First-principles data

Calculations on ZrPS4Cl [P-1] with DFT-HSE06 yield a calculated smallest direct gap of 2.41 eV.
With DFT-r2SCAN, we obtain for orthorhombic barium copper zirconium nitride (Ba2CuZrN3) [Pmma] a calculated smallest direct gap of 0.96 eV.